Calculated properties

the gas-phase ion-pair formation e⁻ + W(CO)(PH3) → W(PH3)⁻ (rearranged) + CO⁺ + e⁻ by PBE0-D3(BJ)//ωB97X-D3(BJ) (remark: not checked against measurements) -> thermochemical threshold at 0 K 13.95 eV
gas-phase EI fragmentation pathway IrOCl2 + e⁻ → IrOCl + Cl⁺ + 2e⁻ by B2GP-PLYP-D3(BJ)//ωB97X-D3(BJ) (remark: not checked against measurements) -> thermochemical threshold at 0 K 15.78 eV
the gas-phase ion-pair formation e⁻ + HfCp2Me → HfCp2⁺ + CH3⁻ + e⁻ by ωB97M-V//ωB97X-D3(BJ) (remark: not checked against measurements) -> thermochemical threshold at 0 K 8.48 eV
gas-phase EI fragmentation pathway AuF3 + e⁻ → AuF2 + F⁺ + 2e⁻ by r²SCAN-D4//ωB97X-D3(BJ) (remark: not checked against measurements) -> thermochemical threshold at 0 K 19.36 eV
dissociative ionization of gaseous Ge(NH2)3 to Ge(NH2)2⁺ + NH2 + 2e⁻ by electron impact by PBE0-D3(BJ)//ωB97X-D3(BJ) (remark: not checked against measurements) -> thermochemical threshold at 0 K 10.04 eV
dissociative ionization of gaseous SbO2(OH) to SbO2⁺ + OH + 2e⁻ by electron impact by CCSD(T)//ωB97X-D3(BJ) (remark: not checked against measurements; a ground state's spin is unsure) -> thermochemical threshold at 0 K 13.26 eV
gas-phase dissociative ionization e⁻ + Bi(NMe2)3 → Bi(NMe2)2⁺ + NMe2 + 2 e⁻ by B2GP-PLYP-D3(BJ)//ωB97X-D3(BJ) (remark: not checked against measurements) -> thermochemical threshold at 0 K 7.97 eV
the gas-phase dissociative ionization e⁻ + Ru(CO)(PMe3) → Ru(CO)⁺ + PMe3 + 2 e⁻ by ωB97M-V//ωB97X-D3(BJ) (remark: not checked against measurements; far from the other functionals; a ground state's spin is unsure) -> thermochemical threshold at 0 K 8.96 eV
reaction NiF3(g) + e⁻ → NiF2(g) + F⁻(g) by CCSD(T)//ωB97X-D3(BJ) (remark: not checked against measurements) -> thermochemical threshold at 0 K -1.59 eV
the gas-phase dissociative ionization e⁻ + AuMe(PH3) → AuMe + PH3⁺ + 2 e⁻ by B2GP-PLYP-D3(BJ)//ωB97X-D3(BJ) (remark: not checked against measurements) -> thermochemical threshold at 0 K 11.19 eV
gas-phase dissociative ionization e⁻ + HiPr-fmd → CH3CHNCHNHCH(CH3)2⁺ + CH3 + 2 e⁻, parent molecule: N,N'-diisopropylformamidine by PBE0-D3(BJ)//ωB97X-D3(BJ) -> thermochemical threshold at 0 K 8.65 eV
the gas-phase dissociative ionization e⁻ + SiF2ClI → SiFClI + F⁺ + 2 e⁻ by B2GP-PLYP-D3(BJ)//ωB97X-D3(BJ) (remark: not checked against measurements) -> thermochemical threshold at 0 K 23.89 eV